DFT results

Formula	Space group	Case	Functional	Remark	Result
an isolated pair of neutral Cs and Ta atoms	-	lowest electronic state found, relative to the separate atoms	scalar-relativistic PBE0	not checked against measurements; lacks spin-orbit coupling, which matters here	interatomic potential energy U(r) at r = 1.2 Å 139.1 eV; interatomic potential energy U(r) at r = 1.3 Å 94.71 eV; interatomic potential energy U(r) at r = 1.4 Å 64.17 eV; interatomic potential energy U(r) at r = 1.5 Å 43.24 eV; interatomic potential energy U(r) at r = 1.6 Å 29.15 eV; interatomic potential energy U(r) at r = 1.8 Å 13.05 eV
rutile SnO2	P42/mnm	H in an interstitial position adjacent to a N-on-O substitution, q = 0	DFT-r2SCAN	-	Sn Bader charge averaged over 3 atoms located 2.2 Å from the center of the defect 2.52 e; O Bader charge averaged over 2 atoms located 2.5 Å from the center of the defect -1.29 e; O Bader charge averaged over 3 atoms located 2.7 Å from the center of the defect -1.29 e; Bader charge of one O atom 2.8 Å from the defect center -1.29 e; Bader charge of one Sn atom 3.1 Å from the defect center 2.56 e; O Bader charge averaged over 2 atoms located 3.3 Å from the center of the defect -1.29 e
gas-phase dissociative ionization e⁻ + AlH(NEtMe2) → Al(NEtMe2)⁺ + H + 2 e⁻	-	-	B2GP-PLYP-D3(BJ)//ωB97X-D3(BJ)	not checked against measurements	thermochemical onset at 0 K 7.52 eV
α-AlF3(11-20) surface	-	reaction Al* + F* + Hacac(g) → Al(acac)* + HF(g) at a top Al atom (originally bonded to 5 F), 1.39 nm² supercell	RPBE//r2SCAN+rVV10	not checked against measurements	reaction energy of ligand uptake -0.62 eV
the aqueous half-reaction [RuO3(OH)(H2O)]⁻ + H2O + 2 H⁺ + 2 e⁻ ⇌ [Ru(OH)5(H2O)]⁻	-	-	r2SCAN-D4/SMD//B3LYP-D4 with 12 explicit outer waters	the method's mean absolute error on like measurements is 0.30 V	standard electrode potential vs SHE 0.76 V
substrate-free (-201) film of beta-Ga2O3 (C2/m) made up of 6 cationic layers	-	indexing cell 12.2 × 3.0 × 5.8 Å, surface cell 2×1, H2O coverage per face: 2 per 45 Å²	r2SCAN+rVV10	this method missed its lab check	E_surf (mean of both faces, relative to the crystal and free H2O at 0 K) 0.13 J m-2; ΔE per adsorbed H2O with respect to the clean film (negative when adsorption is favored) -1.628 eV
tetragonal Al3Ti	I4/mmm	vacancy on the Al sublattice, tetragonal D0_22-ordered, space group I4/mmm (No. 139)	DFT-r2SCAN	not checked against measurements	migration volume ΔV_m along [001] 3.2 Å^3; Vineyard attempt frequency along c 12 THz; unstable-mode frequency (magnitude) at the saddle point for diffusion along [001] 4.8 THz
Ba3Ti2O7	Fmm2	-	DD-PBE0 on r2SCAN+rVV10 geometries	-	calculated energy gap 3.91 eV
zincite (ZnO)	-	K-on-Zn substitution, net magnetization 1 μB (q = 0), 0 μB (q = -1)	DFT-HSE06	such energies were too low in their lab check	photon energy of vertical emission on electron capture at charge 0, if radiative 1.30 eV; vertical photoionization energy for hole emission from charge state 0 1.25 eV
the aqueous cleavage of the Zn-O bond of Zn(OH)(H2O)2-OZn(OH)(H2O)2 (a cluster model of an oxide of In, Ga, Zn or Sn, such as IGZO or ITO) by F⁻	-	3 further explicit waters, etchant at 1 mol/L, a path on which the metal first binds the new group	ωB97M-V/SMD//B3LYP-D4	this method missed its lab check; the metal has fewer neighbors than in many solids, so may react far more easily than its film; the metal may hold too few waters; ωB97M-V's barriers on metals are below measured ones; forms with a further bridge, which can be much lower, were left out	contribution of the gas-phase electronic energy to Δ‡G at T = 25 °C 71.9 kJ mol⁻¹; continuum solvation component of the Gibbs free energy barrier at 25 °C -28.2 kJ mol⁻¹; ZPE part of the Gibbs barrier (25 °C) -10.8 kJ mol⁻¹; thermal enthalpy correction to ΔG‡ (excluding ZPE) at 25 °C 1.3 kJ mol⁻¹; entropic contribution (−TΔS‡) to the Gibbs free energy of activation at 25 °C -3.5 kJ mol⁻¹
amorphous indium gallium zinc oxide with an atomic ratio of In:Ga:Zn = 1:3:6	-	Ga atom (bonded to 4 O; 3.57 Å from the defect) at an O vacancy holding one H (charge +1; as H on metal; the missing O was bonded to 1 In, 1 Ga and 2 Zn; nearest metals Ga at 1.9 Å, Zn at 2.0 Å, Zn at 2.4 Å, In at 2.8 Å and Zn at 3.6 Å)	DFT-r2SCAN	not checked against measurements; a learned potential made the glass; without the cell's charged background, about 0.2 eV higher per unit of positive charge; with the core hole its sign may differ	Ga 1s binding energy shift in the initial-state approximation, relative to the Ga mean in the pristine film 0.30 eV; Ga 1s binding energy shift without final-state effects, relative to the same atom in the absence of the defect 0.02 eV
wurtzite AlN	-	O-on-N substitution adjacent to a Ga-on-Al substitution, charge -1, atom: Al with 1 O at 1.76 Å and 3 N at 1.87 to 1.89 Å, 1.8 Å from the defect	r2SCAN ΔSCF	such values missed their lab check, which had only other elements	Al 2p core-level shift (CLS) referenced to the ideal bulk crystal -0.27 eV; initial-state contribution to the Al 2p core-level shift relative to the perfect crystal -0.33 eV; final-state contribution to the Al 2p core-level shift relative to the perfect crystal 0.06 eV
stack of α-In2Se3-type In2S3 (fourfold side down), α-In2Se3-type In2S3 (fourfold side up) and α-In2Se3-type In2S3 (fourfold side down) (bottom to top) in AbBcA BcAaB AbBcA stacking	-	registry given bottom first, anions in caps	HSE06 on r2SCAN+rVV10 geometries	not checked against measurements	share of the CBM partial charge density in layer 2 from the bottom 47 %; share of the CBM partial charge density in layer 3 from the bottom 44 %
*CHNH → *HCN + *H on the Co/Si-terminated CoSi(100) facet	-	-	rev-vdW-DF2	not checked against measurements	reaction energy for separately adsorbed reactants and products 0.55 eV
diamond cubic Si	Fd-3m	Al substitutional adjacent to an Al substitutional, most stable geometry for each charge state	DFT-r2SCAN	-	relaxation volume ΔV_rel of the 0 charge state 11.7 Å^3; strain derivative of the formation energy in charge state 0 under tensile biaxial strain in the (001) plane -90 meV/%; minimum ∂E_form/∂ε over orientations, uniaxial tension along [110] with lateral relaxation, charge state 0 -90 meV/%; strain derivative of the defect formation energy for uniaxial stress along [110] (tensile strain positive), charge state 0, maximum over defect orientations 6 meV/%
La in place of Hf in the a-HfO2 stack between W(110) electrodes, with an added 6.2 O/nm²	-	2.7 Å off the electrode's outermost plane at interface 1, site: 7 O, 8.8×10¹³ per cm²	DFT-PBEsol	one site in one model	change in the electrode's Bader electron count caused by the defect -0.09; net Bader charge of the La atom 2.00 e